Simulation summary

| Formula | Space group | System | Functional | Result |
|---|---|---|---|---|
| (101)-oriented Ba4Zr3TiO12 surface | P4/mmm | terminated by O (out of BaO), with TiO (out of TiO2), O (out of BaO), ZrO (out of ZrO2) and BaO beneath, from the bulk band edges | HSE06 hybrid DFT | electron affinity 3.63 eV |
| Pd3B | Pnma | dilute Ti substitutional on Pd | r2SCAN meta-GGA | heat of solution at saturation 0.97 eV; change of volume 0.6 Å³ per solute atom |